formula  case  functional  remark  result
initially bare AlN(10-10), after adsorbing 13.0 Cl per nm²  0.93 nm² cell  r2SCAN+rVV10  a rebuilt layer, which a real surface needn't reach  valence band edge of the top half of the slab, referenced to the vacuum level -7.68 eV; LUMO level of the upper half of the slab relative to vacuum -5.10 eV
Ir(111) (clean)  band of the C-H stretch of CH bonded to two C and Ir (2 modes per cell) at the reacting site after the step Pt(MeCp)Me3 → Pt(MeCp)Me2* + Me*, cell area 1.0 nm²  r2SCAN+rVV10  not checked against measurements; other bonds also changed, which the equation doesn't show; the product may have lower forms  infrared band strength per cell for out-of-plane polarisation 0.2 km/mol